r2SCAN run on hafnium oxide covered by crystalline Sc₃Lu, with 7 O/nm² at the interface (remark: a learned potential made the glass; this method failed its lab check) finished: WF_eff = 3.301 eV
r²SCAN+rVV10 run on cobalt (0001)/lanthanum gallate (100) stack (remark: this method failed a lab check: a work of adhesion's change between two substrates) finished: interfacial cleavage energy = 1.67 J/m2, adhesion work (no more than twice the surface energy of the metal) = 1.67 J/m2, equilibrium wetting angle θeq = 110 degrees
r²SCAN+rVV10 with HSE06 band edges run on Pm-3m thallium chloride (110)/F-43m zinc telluride (110) interface finished: Ev(TlCl) - Ev(ZnTe) = -1.02 eV, Ec(TlCl) - Ec(ZnTe) = -0.79 eV
r²SCAN+rVV10 with HSE06 band edges run on P6₃/mmc ruthenium (0001) on a R-3c alumina (0001) substrate (remark: this method failed a lab check: a barrier's change between two metals on one substrate) finished: n-type barrier height = 3.75 eV, p-type barrier height = 4.44 eV
r²SCAN+rVV10 run on P2₁2₁2₁ arsenic pentoxide (100)/P2₁/c neodymium disulfide (011) finished: work of separation (WoS) = 2.07 J/m2, shortest interatomic distance across the interface = 2.14 Å, interfacial dipole energy = 1.78 eV
r²SCAN+rVV10 run on P6₃/mmc AlTi₄N₃ (0001)/P-1 HZO (001) [baddeleyite (001)] finished: shortest interatomic distance across the interface = 1.87 Å, interfacial dipole energy = 0.87 eV
r²SCAN+rVV10 with HSE06 band edges run on Pmn2₁ Cu₂HgSiSe₄ (110)/P6₃/mmc Zr₂N₂S (0001) interface finished: Ev(Cu₂HgSiSe₄) - Ev(Zr₂N₂S) = 0.50 eV, Ec(Cu₂HgSiSe₄) - Ec(Zr₂N₂S) = 0.10 eV
r²SCAN+rVV10 run on Pnma TiB(210) on Fd-3m LaPt2(111) finished: work of separation (WoS) = 3.09 J/m2, shortest interatomic distance across the interface = 2.10 Å, contact potential difference (CPD) = 0.42 eV